DFT results

ordered GaP0.375Sb0.625 (P3m1, trigonal) | mTASK | computed band gap 0.00 eV
ordered HfSe1.75Te0.25 (P3m1, trigonal) | vdW-DF-cx | computed band gap 0.00 eV